Calculated properties

Q: What does HSE03 give for ZnCo$_{2}$Mn$_{2}$Hf [P-4m2] (SL with (m, n) = (2, 2))?
A: The net magnetization is 1.59 Bohr magnetons per atom.

Task: estimate the HISS result for Ga$_{6}$CdLiCa$_{2}$ [P-4m2] (SL with (m, n) = (2, 2)).
Answer: calculated energy band gap 0.00 eV

Q: What does r2SCAN+rVV10 give for WReTe$_{4}$ [P-3m1] (SL with (m, n) = (2, 2))?
A: The density of states N(E) averaged over approximately E$_{F}$ ± 0.4 eV is 0.284 states/eV per atom, the degree of spin polarisation around E$_{F}$ is 52.18 % and the highest spin magnetic moment among all atomic sites is 1.032 Bohr magnetons.

Q: What does PBEsol give for Ir$_{7}$Ni$_{4}$Co [Cmmm]?
A: The formation energy from the elements is 0.03 eV atom⁻¹.

Task: estimate the HSE06+D3 result for a sheet of BSe (two layers, turned 180°, Se over B).
Answer: calculated energy band gap 3.24 eV

Q: What does EAM (force field) give for MoPt2Pd2 [C2/m]?
A: The mean atomic volume is 15.2 Å^3/atom.

Q: What does BLYP give for Rh$_{2}$VMn [P4/mmm] (SL with (m, n) = (1, 1)) (remark: not the ground state)?
A: The net magnetization is 0.84 Bohr magnetons per atom.

Task: estimate the TM result for TiHfI$_{5}$Br [Cm] (SL with (m, n) = (1, 1)) (remark: doubtful: the k-mesh, or the interpolation on it, may be too coarse).
Answer: net magnetization 0.10 Bohr magnetons per atom